Within PBE, the (1 1 0) face of L10 NiFe (8.9 Å thick film) is found to have a surface energy σ of 2.35 J/m². The (0 1 0) face of LiCoF₄ in P2₁/c (7.2 Å thick film) was studied in PBE (remark: not the ground state; doubtful), where its surface energy σ equals 0.25 J/m². Within PET-OMat-S (machine-learned potential), the (1 0 1) face of Cs₂SnBr₂I₄ in I4/mmm (13.6 Å thick film) is found to have a surface energy σ of 0.02 J/m². Within SevenNet-0 (machine-learned potential), the (1 1 0) face of ordered Sc₀.₈Al₀.₂N in I4/mmm (4.4 Å thick film) is found to have a surface energy σ of 0.98 J/m². Within LDA, the (010) surface of GeSi4C in Cm (5.4 Å film) (remark: doubtful: it includes the strain energy of another functional's geometry) is found to have a surface energy σ of 1.41 J/m². The (0 0 1) face of LiAgF₄ in P2₁/c (4.0 Å thick film) was studied in PET-MAD-S 1.6 (machine-learned potential), where its surface energy σ equals 0.31 J/m². Within PBE, the (1 0 0) face of PbFCl-type BaHCl (4.4 Å thick film) is found to have a surface energy σ of 0.33 J/m². Within PBE+D3(BJ), the (001) surface of Sr2CuO4 in I4/mmm (12.1 Å film) (remark: doubtful) is found to have a surface energy σ of 0.80 J/m². The (001) surface of SrSi2 in P4332 (9.7 Å film) was studied in r²SCAN+D4, where its surface energy σ equals 1.02 J/m². The (1 0 0) face of rutile-type OsO₂ (11.2 Å thick film) was studied in PBEsol, where its surface energy σ equals 2.00 J/m². The (0 1 0) face of Mg₂ZnO₃ in Immm (8.6 Å thick film) was studied in PBE, where its surface energy σ equals 0.78 J/m². The (1 1 0) face of PdNiSi₂ in Pmc2₁ (8.8 Å thick film) was studied in PBE (remark: doubtful: it includes the strain energy of another functional's geometry), where its surface energy σ equals 1.31 J/m².